r2SCAN+rVV10 run on orthorhombic MgGaAsTe [No. 29] finished: computed minimum direct band gap = 1.95 eV